Q: What does DFT (r2SCAN) give for La2 N5 Ti1 V1 (space group Cmc21)?
A: The La 5d electron count per atom (filled states) is 1.4, the occupied La 5d band center relative to the valence band maximum is -2.48 eV, the La 4f electron count per atom (filled states) is 0.2, the occupied La 4f band center relative to the valence band maximum is -1.56 eV, the Ti 3d electron count per atom (filled states) is 2.2 and the occupied Ti 3d band center relative to the valence band maximum is -2.35 eV.

Task: estimate the DFT (r2SCAN) result for Al3 Ru2 Zn1 (space group P4/mmm).
Answer: C11 289 GPa, C12 117 GPa, C13 114 GPa, C33 279 GPa, C44 112 GPa and C66 112 GPa

Task: estimate the r2SCAN+U result for Br7 In3 Np1 (space group Cm).
Answer: nearest-neighbour Np–Br distance 2.77 angstrom and nearest-neighbour In–Br distance 2.98 angstrom

Task: estimate the r2SCAN+rVV10 result for As2 K4 Pd1 S8 (space group P-1).
Answer: C44 10.6 GPa, C55 8.3 GPa, C66 8.6 GPa, C14 -0.2 GPa, C15 -1.4 GPa and C16 -0.2 GPa

Q: What does DFT (r2SCAN) give for Ru3 Sc1 Ta2 (space group P4/mmm)?
A: The ε_2 at 3 eV excluding the intraband (Drude) term is 23 and the ε_2 at 5 eV excluding the intraband (Drude) term is 16.

Q: What does r2SCAN+U+rVV10 give for Cs1 Cu1 Fe2 I8 (space group C2/m)?
A: The mean atomic volume is 40.1 Å³/atom.

Q: What does DFT (r2SCAN) give for Mg2Au4Sn (space group C2/m)?
A: The plasma frequency is 5.85 eV, the square root of the mean-square Fermi velocity is 9.85 ×10⁵ m/s, the ρλ is 14.7 ×10⁻¹⁶ Ω m², the smallest intraband plasma frequency is 5.32 eV, the highest plasma frequency ω_p in any direction is 6.12 eV and the product of resistivity and electron mean free path along the most favourable axis is 13.4 ×10⁻¹⁶ Ω m².

Q: What does r2SCAN+U give for Cr1 O12 P3 Sr1 Ti1 (space group R3c)?
A: The formation energy per atom is -2.84 eV/atom.

Q: What does DFT (r2SCAN) give for B2 K4 O5 (space group C2/c)?
A: The K 3p electron count per atom (filled states) is 6.0, the occupied K 3p band center relative to the valence band maximum is -12.45 eV, the B 2p electron count per atom (filled states) is 1.1, the occupied B 2p band center relative to the valence band maximum is -3.86 eV, the O 2p electron count per atom (filled states) is 5.1 and the occupied O 2p band center relative to the valence band maximum is -2.18 eV.

Q: What does DFT (r2SCAN) give for YCo3Ga2 (space group P6/mmm)?
A: The bare Drude plasma energy is 1.85 eV, the minimum Drude plasma frequency over polarization directions is 1.70 eV, the energy of the lowest-lying plasmon is 15.14 eV, the Q_LSP (−ε′/ε″) at 633 nm is 0.01, the solar absorptance α_s (opaque) is 42 % and the luminous transmittance T_lum for a 10 nm thin film is 24 %.

Task: estimate the DFT (r2SCAN) result for Hf3Zr3GeSb2 (space group P-62m).
Answer: nearest-neighbour Hf–Ge distance 2.68 angstrom, nearest-neighbour Hf–Sb distance 2.90 angstrom and nearest-neighbour Zr–Ge distance 3.00 angstrom

Task: estimate the r2SCAN+rVV10 result for P4 Sr5 (space group Cmce).
Answer: c-axis electron effective mass 0.72 m₀, electron effective mass along [010] 0.90 m₀ and a-axis electron effective mass 10 m₀

Task: estimate the r2SCAN+rVV10 result for I4 Na1 Te1 (space group I-4m2).
Answer: Te 5s electron count per atom (filled states) 2.0, tellurium 5s band centre (filled states only, Fermi level at zero) -11.77 eV, Te 5p electron count per atom (filled states) 3.5, I 5p electron count per atom (filled states) 5.3 and iodine 5p band centre (filled states only, Fermi level at zero) -1.99 eV

Task: estimate the DFT (r2SCAN) result for Co1 Ni5 Ti6 (space group C2/m).
Answer: Co atomic magnetic moment μ(Co) -1.42 μ_B

Q: What does DFT (r2SCAN) give for Pt12AgIn3 (space group P4/mmm)?
A: The Pt 5d electron count per atom (filled states) is 9.0, the platinum 5d band centre (filled states only, Fermi level at zero) is -3.12 eV, the Ag 4d electron count per atom (filled states) is 9.8, the silver 4d band centre (filled states only, Fermi level at zero) is -4.46 eV, the In 5s electron count per atom (filled states) is 1.1 and the indium 5s band centre (filled states only, Fermi level at zero) is -6.67 eV.

Q: What does DFT (r2SCAN) give for LiBa2PuO6 (space group Fm-3m)?
A: The magnetic moment is 0.00 μ_B/atom.

Q: What does r2SCAN+rVV10 give for Be2 Br8 K1 Np1 (space group R-3)?
A: The formation energy per atom is -1.50 eV/atom.

Task: estimate the hybrid DFT (HSE06) result for Bi1 Cl1 O3 Se1 (space group P212121).
Answer: calculated bandgap energy 4.70 eV

Task: estimate the DFT (r2SCAN) result for C1 S5 Y6 (space group C2/m).
Answer: calculated bandgap energy 0.00 eV

Q: What does DFT (r2SCAN) give for Ac1 Pt3 Zn2 (space group P6/mmm)?
A: The R at λ = 450 nm is 59 %, the R at λ = 550 nm is 57 %, the R at λ = 633 nm is 59 % and the R at λ = 650 nm is 61 %.

Q: What does r2SCAN+rVV10 give for WMo2Se2S4 (space group P-6m2)?
A: The calculated direct band gap deformation potential ∂E_g,dir/∂ln V is -1.84 eV and the incompressibility K is 35.7 GPa.

Task: estimate the r2SCAN+rVV10 result for C12H12F3NO3S (space group P1).
Answer: N 2p electron count per atom (filled states) 3.5, occupied N 2p band center relative to the valence band maximum -4.56 eV, S 3p electron count per atom (filled states) 1.5, occupied S 3p band center relative to the valence band maximum -6.90 eV, F 2p electron count per atom (filled states) 5.1 and occupied F 2p band center relative to the valence band maximum -5.74 eV

Task: estimate the DFT (r2SCAN) result for Ag1 Au2 Mg4 Rh1 (space group R-3m).
Answer: shear modulus 34.3 GPa, Young's modulus E 91.8 GPa, Poisson's ratio 0.34, mass density 8.70 g cm⁻³, incompressibility K 95.1 GPa and Ranganathan–Ostoja-Starzewski anisotropy index 3.3

Q: What does DFT (r2SCAN) give for Nb6Ru2Al (space group C2/m)?
A: The average QTAIM charge of Nb is 0.37 e, the average QTAIM charge of Ru is -1.50 e and the average QTAIM charge of Al is 0.79 e.